{"compound": "P42/nmc tetragonal Hf0.5Zr0.5O2, Gd on 12.5% of cation sites, compensating O vacancies on 3.12% of O sites", "system": "in-plane lattice fixed to the polar phase's (001) plane at -2% biaxial strain, most stable orientation of this phase, one Hf14Zr14Gd4O62 special quasirandom structure", "method": "r2SCAN+rVV10", "remark": "the tetragonal cell is distorted, and is tetragonal only on average; nearer to cubic than to tetragonal", "mean Born effective charge on Gd atoms [e]": 4.08, "mean Born effective charge on Hf atoms [e]": 5.23, "mean Born effective charge on Zr atoms [e]": 5.33, "mean Born effective charge on O atoms [e]": -2.65}
{"compound": "polar orthorhombic (Pca21) HfO2 with Gd on 12.5% of the cation sites and compensating vacancies on 3.12% of the O sites", "system": "(001) film at -2% biaxial strain, one quasi-random Hf28Gd4O62 cell", "method": "r2SCAN+rVV10", "mean Born effective charge on Gd atoms [e]": 4.01, "mean Born effective charge on Hf atoms [e]": 5.15, "mean Born effective charge on O atoms [e]": -2.58}